Computed values

Crystal, Space group, System, Theory, Work function [eV]
ZnCu, R-3m, "(11-20) facet, 6.6 Å film", DFT-PBE, 4.2